DFT results

tetragonal TaVW4 (#123) | AM05 | electronic density of states near the Fermi level (within about 0.4 eV) 0.497 states/eV per atom
tetragonal Mg5PtZn4 (#123), V(Zn)^{0} defect (8-fold site), periodic cell with 40 atoms | DFT-PBEsol | electronic density of states near the Fermi level (within about 0.4 eV) 0.312 states/eV per atom
Cr3Si-type Mo3Sn, Hf(Mo) defect, 1 in every 24 substituted | DFT-r2SCAN | electronic density of states near the Fermi level (within about 0.4 eV) 0.536 states/eV per atom
hexagonal U2Co3Si (#194), Ni(Co) defect, dopant: Ni, 16.7% | DFT-PBEsol | electronic density of states near the Fermi level (within about 0.4 eV) 1.611 states/eV per atom | spin polarization near the Fermi level 2.52 %